Calculated properties

When an ordered In0.5Ga0.5AlO3(001) slab (C2/c, #15) (5.2 Å thick layer) is calculated with HSE12s+SOC (remark: doubtful: it includes the strain energy of another functional's geometry), the surface energy γ is 1.20 J/m².
When the (110) surface of NiAgAl2 (P4/mmm) (10.2 Å film) is calculated with MACE-MPA-0 (machine-learned potential), the surface energy γ is 1.12 J/m².
We ran r2SCAN+D3(BJ) on the (11-20) facet of Au-Ag-In compound Au3Ag2In4 (P3m1, #156) (6.7 Å thick layer) (remark: doubtful: it includes the strain energy of another functional's geometry) and found that its surface energy γ is 0.94 J/m².
When the (100) surface of Ga4AlSb5 (I-4) (9.7 Å film) is calculated with HISS (remark: doubtful: it includes the strain energy of another functional's geometry), the surface energy γ is 0.89 J/m².
When the (001) facet of Sr-Au-Sn compound Sr3Au2Sn2 (C2/m, #12) (22.7 Å thick layer) is calculated with optB88-vdW (remark: doubtful: it includes the strain energy of another functional's geometry), the surface energy γ is 0.72 J/m².
When the (100) facet of Sr3BiS4 (strontium bismuth sulfide) (I4/mmm, #139) (9.0 Å thick layer) is calculated with r²SCAN, the surface energy γ is 0.36 J/m².
When a rock-salt cerium nitride(110) slab (5.3 Å thick layer) is calculated with PBEsol, the surface energy γ is 2.03 J/m².
We ran SCAN+rVV10 on the (10-11) facet of Ca-Y-Au compound Ca2Y2Au3 (R-3m, #166) (8.5 Å thick layer) (remark: doubtful: it includes the strain energy of another functional's geometry) and found that its surface energy γ is 0.96 J/m².
When the (100) surface of GdF3 (Pnma) (9.8 Å film) is calculated with r²SCAN, the surface energy γ is 1.10 J/m².
When the (110) facet of KBaSb (potassium barium antimonide) (F-43m, #216) (11.5 Å thick layer) is calculated with PBEsol, the surface energy γ is 0.35 J/m².
We ran HSE06 on the (100) surface of Mn3Ga2Al (Cmmm) (3.8 Å film) (remark: doubtful: it includes the strain energy of another functional's geometry) and found that its surface energy γ is 0.89 J/m².
When a copper cadmium germanium selenide(010) slab (Pmn2_1, #31) (13.7 Å thick layer) is calculated with HSE06, the surface energy γ is 0.54 J/m².